{"formula": "Ga6As5Sb", "sg": "Pm", "xc": "vdW-DF2", "theoretical energy gap between occupied and unoccupied states [eV]": 0.090}
{"formula": "6H-BaTiO3", "case": "As dopant on an O site (As_O) (site 1 of 2), sublattice concentration 1/18", "xc": "HSE06", "theoretical energy gap between occupied and unoccupied states [eV]": 0.000}
{"formula": "chalcopyrite CdSnAs2", "sg": "I-42d, tetragonal", "xc": "HSE06", "theoretical energy gap between occupied and unoccupied states [eV]": 0.185}
{"formula": "CuInTe2", "sg": "I-42d, tetragonal", "xc": "LDA", "theoretical energy gap between occupied and unoccupied states [eV]": 0.095}
{"formula": "Sc2ZnVO6", "sg": "P1, triclinic", "xc": "HISS", "theoretical energy gap between occupied and unoccupied states [eV]": 4.091, "largest local spin magnetic moment μ_spin [μB]": 0.820}
{"formula": "InGa2B2As5", "sg": "Cm", "case": "neutral As vacancy (site 1 of 5), 30-atom cell", "xc": "r2SCAN+D4", "theoretical energy gap between occupied and unoccupied states [eV]": 0.000}
{"formula": "ordered In0.8Ga0.2As0.6Sb0.4", "sg": "Cm, monoclinic", "case": "neutral In-site vacancy (V_In) (site 2 of 4), calculated in a cell of 30 atoms", "xc": "PBEsol", "theoretical energy gap between occupied and unoccupied states [eV]": 0.000}
{"formula": "ordered Zr0.5Ti0.5GeO4", "sg": "Cm, monoclinic", "case": "neutral Ge-site vacancy (V_Ge) (5-fold site), calculated in a cell of 36 atoms", "xc": "HSE06", "theoretical energy gap between occupied and unoccupied states [eV]": 0.587, "cell spin magnetic moment [μB]": 4, "largest local spin magnetic moment μ_spin [μB]": 0.823}